DFT results

transition state of the gas-phase abstraction Ni(acac)2 + H → Ni(CH3C(O)CHC(CH2)O)(acac) + H2, quartet path; acac: acetylacetonate | ωB97X-D3(BJ) | breaking C–H bond length: 1.32 Å | C-H Mayer bond order (breaking bond): 0.51 | forming H–H bond length: 0.97 Å | H-H Mayer bond order (forming bond): 0.48
reactant complex of the gas-phase abstraction Rh(Me-amd)(CO)2 + OH → Rh(CH3NC(CH3)NCH2)(CO)2 + H2O, doublet; Me-amd: N,N'-dimethylacetamidinate | ωB97X-D3(BJ) | distance between the C and H atoms whose bond is broken in the reaction: 1.10 Å | C-H MBO (bond broken on reaction): 0.95 | O–H distance (bond formed in the reaction): 2.83 Å | Mayer bond order for the oxygen–hydrogen bond established in the course of the reaction: 0.00
gaseous SiI3OCH3 | PBE0-D3(BJ) | C–H distance: 1.09 Å | C–O distance: 1.42 Å | Si–O distance: 1.62 Å | shortest Si-I interatomic distance: 2.420 Å | max. Si-I bond length: 2.44 Å
transition state of the gas-phase abstraction Ru(Me-amd)2(CO)2 + H → Ru(CH3NC(CH3)NCH2)(Me-amd)(CO)2 + H2, doublet path; Me-amd: N,N'-dimethylacetamidinate | ωB97X-D3(BJ) | breaking C–H bond length: 1.22 Å | C-H Mayer bond order (breaking bond): 0.69 | forming H–H bond length: 1.15 Å | H-H Mayer bond order (forming bond): 0.26